crystal; symmetry; method; result
C18H22NiO14; P-1; r2SCAN+rVV10; "effective mass of electrons along the crystallographic a axis 2.1 m_0; effective electron mass along a direction 6° from [010] 8.4 m_0"
PrK3Sb2O6; P-3m1; r²SCAN; "effective mass of electrons in the (001) plane 0.74 m_0; electron effective mass along c 1.2 m_0"
KMg4P3O12; Pnnm; r²SCAN; "effective mass of electrons along the crystallographic a axis 0.49 m_0; electron effective mass along c 0.49 m_0; electron effective mass along b 0.53 m_0"
BaSrBiSbO6; P-1; r²SCAN; "electron effective mass at 13° from [110] 0.38 m_0; electron mass transverse to that direction 0.44 m_0"